| Compound | Space group | Method | Absorption of a small sphere in water (400 to 700 nm) [μm²/μm³] | Absorption of a small sphere in water (700 to 1350 nm) [μm²/μm³] |
|---|---|---|---|---|
| orthorhombic AlGaNi | #62 | r2SCAN | 18 | 6.2 |
| hexagonal Zn3Ni2Hf3 | #189 | r2SCAN | 14 | 5.1 |